Simulation summary

When the Al–Sc complex (Al_Zr–Sc_Zr) in monoclinic zirconium oxide (P21/c, #14) (charge -1, spin 1/2, about C1 symmetry, nucleus: Zr with 7 O at 2.05 to 2.30 Å, 4.76 Å from the atom with the most spin) is calculated with HSE (remark: this charge is never the stable one; the isotropic part is numerically unsure by about 3 MHz; the isotropic part lacks core polarization), the isotropic ⁹¹Zr hyperfine coupling a is -0.26 MHz.